Simulation summary

Within r2SCAN, Sr3Pt4In4 in Immm is found to have a resistivity times mean free path along worst axis of 29.7 ×10⁻¹⁶ Ω m².